1. CdZnO2 [P3m1], -1% uniaxial strain along [0001]: GGA-PBEsol mean ε<sub>trans</sub> 0.427 %